rev-vdW-DF2 predicts that the reaction Ti(N(CH3)2)2(NH2)Cl2* → Ti(N(CH3)2)2Cl2* + NH2* on N/Ti-terminated TiN(100) has a length of the breaking Ti-N bond in the transition state of 3.36 Å, a rigid-slab imaginary frequency at the first-order saddle point, given as a positive number of 123 cm-1, a q$_{Bader}$(ads) at the TS of -1.13 e and an E$_{ZPE}$(TS) − E$_{ZPE}$(IS) of -0.03 eV.
rev-vdW-DF2 predicts that the reaction Ti(N(CH3)2)2* → Ti(N(CH3)2)* + N(CH3)2* on Si/Ti-terminated Ti5Si3(0001) (remark: the program warned about an electronic state) has a length of the breaking Ti-N bond in the transition state of 3.41 Å, a rigid-slab imaginary frequency at the first-order saddle point, given as a positive number of 29 cm-1 and an E$_{ZPE}$(TS) − E$_{ZPE}$(IS) of 0.03 eV.